Calculated properties

[SCAN] InGa₂AlSb₃As (Amm2) (remark: doubtful: it includes the strain energy of another functional's geometry): energy of mixing from InGa2AlSb4 and InGa2AlAs4 in the Amm2 structure = 14.25 meV/atom